Simulation summary

PBEsol on HSE06 geometries run on monoclinic hafnium dioxide [P21/c], Hf-site Ba next to O-site S, charge +1, spin 1/2, on the O site with 3 Hf at a mean 2.08 Å, about C1 symmetry, nucleus: O with 4 Hf at 2.12 to 2.29 Å and 1 O at 2.44 Å, 2.78 Å from the atom with the most spin (remark: this charge is never the stable one) finished: isotropic ¹⁷O hyperfine coupling a = -3.40 MHz, axial ¹⁷O hyperfine coupling b (A∥ = a + 2b) = -2.37 MHz, quadrupole coupling eQVzz/h of ¹⁷O = -1.11 MHz, net spin on the atom (in its Voronoi cell) = 0.016 electrons
DFT-HSE06 run on sapphire (aluminium oxide), Al-site Mg next to O-site N, charge +1, spin 1/2, about C1 symmetry, nucleus: O with 1 N at 1.42 Å, 1 Mg at 1.95 Å and 2 Al at 1.97 to 2.15 Å, 1.42 Å from the atom with the most spin finished: isotropic ¹⁷O hyperfine coupling a = -9.83 MHz, axial ¹⁷O hyperfine coupling b (A∥ = a + 2b) = -18.9 MHz, quadrupole coupling eQVzz/h of ¹⁷O = -13.5 MHz, field-gradient asymmetry η = 0.48, net spin on the atom (in its Voronoi cell) = 0.091 electrons, net s spin on the atom (in its PAW sphere) = 0.001 electrons